DFT results

zinc-blende GaP (F-43m), N on P's site next to S on P's site, charge 0, spin 1/2, about Cs symmetry by DD-PBE0 on HSE06 geometries (remark: this charge is never the stable one) → net spin on all the Ga atoms 0.53 electrons, net spin on all the N atoms 0.09 electrons, net spin on all the P atoms 0.32 electrons, net spin on all the S atoms 0.05 electrons
monoclinic Ga₂O₃, vacancy-zinc pair (V_O–Zn_Ga), charge state 0, S = 1/2, at the O site coordinated by 3 Ga (mean bond length 1.91 Å) and the Ga site coordinated by 6 O (mean bond length 2.00 Å), approximately C1 symmetry by HSE06 hybrid DFT (remark: this charge is never the stable one) → net spin on all the Ga atoms 0.59 electrons, net spin on all the O atoms 0.35 electrons, net spin on all the Zn atoms 0.06 electrons